First-principles data

BaCu4SbP2 (space group P4/mmm) by r2SCAN => partial DOS of Ba 5d states at E_F per eV and Ba atom 0.18, partial DOS of Cu 3d states at E_F per eV and Cu atom 0.18, partial DOS of Sb 5s states at E_F per eV and Sb atom 0.015, partial DOS of Sb 5p states at E_F per eV and Sb atom 0.76, partial DOS of P 3p states at E_F per eV and P atom 0.47